Calculated properties

(11-20) LiBa4SbTe3 surface (space group No. 156) / HSE06, as a correction to r2SCAN+rVV10 (remark: a learned potential puts a cut that couldn't be used 0.14 J/m² lower) / E_vac − E_VBM (HSE06) 3.79 eV / HSE06 electron affinity of the most stable surface 2.20 eV
(010) LiAgF4 surface (space group No. 15) / HSE06, as a correction to r2SCAN+rVV10 / E_vac − E_VBM (HSE06) 10.26 eV / HSE06 electron affinity of the most stable surface 6.94 eV
(001) CsKWS4 surface (space group No. 62), against: water / HSE06, as a correction to r2SCAN+rVV10 / E_vac − E_VBM (HSE06) 5.68 eV / electron affinity χ calculated with HSE06 2.98 eV
(001) RaHfN2 surface (space group No. 129) / HSE06, as a correction to r2SCAN+rVV10 / E_vac − E_VBM (HSE06) 1.83 eV / electron affinity χ calculated with HSE06 -0.12 eV
(31-1) La2Ti3O9 surface (space group No. 12) / HSE06, as a correction to r2SCAN+rVV10 (remark: from the mean of two faces 1.8 eV apart; a learned potential puts a cut that couldn't be used 0.09 J/m² lower; the crystal distorts in a learned potential) / E_vac − E_VBM (HSE06) 6.35 eV / HSE06 electron affinity of the most stable surface 2.77 eV
(121) orthorhombic NdGaO3 surface, against: InP / HSE06, as a correction to r2SCAN (remark: about 0.6 eV less on a face of like energy; 4f levels left out) / E_vac − E_VBM (HSE06) 7.82 eV / electron affinity χ calculated with HSE06 2.27 eV
(001) Bi5SbO8(NO3)4 surface (space group No. 3) / HSE06, as a correction to r2SCAN+rVV10 / E_vac − E_VBM (HSE06) 8.50 eV / HSE06 electron affinity of the most stable surface 5.27 eV
(010) Y2MgGeO6 surface (space group No. 14), against: Si / HSE06, as a correction to r2SCAN / E_vac − E_VBM (HSE06) 7.77 eV / electron affinity χ calculated with HSE06 1.06 eV
(10-10) KNiP3O9 surface (space group No. 146) / HSE06, as a correction to r2SCAN+rVV10 / E_vac − E_VBM (HSE06) 9.59 eV
(101) TlBr2Cl surface (space group No. 52) / HSE06, as a correction to r2SCAN+rVV10 / E_vac − E_VBM (HSE06) 8.22 eV
(010) CsYZnTe3 surface (space group No. 63) / HSE06, as a correction to r2SCAN+rVV10 / E_vac − E_VBM (HSE06) 2.91 eV / HSE06 electron affinity of the most stable surface 0.93 eV
(111) InBrCl2 surface (space group No. 66) / HSE06, as a correction to r2SCAN+rVV10 / E_vac − E_VBM (HSE06) 8.74 eV / HSE06 electron affinity of the most stable surface 4.55 eV
SnO(SeO4) (space group No. 15), (110) face / HSE06, as a correction to r2SCAN+rVV10 / E_vac − E_VBM (HSE06) 10.38 eV / HSE06 electron affinity of the most stable surface 6.56 eV
(001) LiCuSiS3 surface (space group No. 4) / HSE06, as a correction to r2SCAN+rVV10 / E_vac − E_VBM (HSE06) 5.80 eV / electron affinity χ calculated with HSE06 2.71 eV
Ca2HfGeO6 (space group P21/c), (001) surface, against: GaAs / HSE06, as a correction to r2SCAN (remark: from the mean of two faces 1.8 eV apart; about 1.4 eV more on a face of like energy) / E_vac − E_VBM (HSE06) 6.45 eV / electron affinity χ calculated with HSE06 0.16 eV
(110) Zn3MoO6 surface (space group No. 113) / HSE06, as a correction to r2SCAN+rVV10 / E_vac − E_VBM (HSE06) 8.46 eV / electron affinity χ calculated with HSE06 5.22 eV